{"compound": "H_i at the Σ5 (210)[001] STGB in fcc Cu", "system": "one H atom per 0.14 nm² of boundary, pulled along its normal at 0 K with the lateral lattice held, 30-site bicrystal 3.6 Å across at its narrowest with boundaries 12 Å apart", "method": "DFT (PBEsol)", "remark": "not checked against measurements; usually a few % past an instability", "maximum normal stress in a first-principles tensile test [GPa]": 17.0}
{"compound": "Ru", "space_group": "No. 194", "system": "ordered alloy formed by replacing 1 out of every 16 Ru atoms with Ga, neutral Ru15Ga cell of symmetry P-6m2, in tension along [0001], other stresses relaxed", "method": "DFT (PBEsol)", "remark": "not checked against measurements; earlier instabilities weren't tested; the pure host has one before its peak", "ideal tensile strength (ITS, first local maximum in true stress) [GPa]": 34.5, "ε_eng at peak tensile stress [%]": 12.5, "change in ideal tensile strength relative to the pure host [%]": -27.6}
{"compound": "Mo", "space_group": "No. 229", "system": "ordered alloy formed by replacing 1 out of every 16 Mo atoms with Cu, neutral Mo15Cu cell of symmetry Pm-3m, in tension along [100], other stresses relaxed", "method": "DFT (r2SCAN)", "remark": "not checked against measurements; earlier instabilities weren't tested", "ideal tensile strength (ITS, first local maximum in true stress) [GPa]": 25.1, "ε_eng at peak tensile stress [%]": 12.5, "change in ideal tensile strength relative to the pure host [%]": -20.4}
{"compound": "AlAs", "space_group": "F-43m", "system": "in tension along [221], other stresses relaxed", "method": "HSE06 on r2SCAN geometries", "remark": "the same calculation in r2SCAN missed its lab check", "tensile σ_ideal (estimated at r2SCAN ε_peak) [GPa]": 15.2}
{"compound": "W", "space_group": "No. 229", "system": "ordered alloy formed by replacing 1 out of every 16 W atoms with Sc, neutral W15Sc cell of symmetry Pm-3m, in tension along [100], other stresses relaxed", "method": "DFT (PBEsol)", "remark": "not checked against measurements; earlier instabilities weren't tested", "ideal tensile strength (ITS, first local maximum in true stress) [GPa]": 29.5, "ε_eng at peak tensile stress [%]": 15}
{"compound": "Ge", "space_group": "No. 227", "system": "ordered alloy formed by replacing 1 out of every 16 Ge atoms with Al, neutral Ge15Al cell of symmetry F-43m, in tension along [111], other stresses relaxed", "method": "HSE06 on r2SCAN geometries", "remark": "not checked against measurements; a rough estimate, from a coarse k-mesh; earlier instabilities weren't tested", "tensile σ_ideal (estimated at r2SCAN ε_peak) [GPa]": 15.3}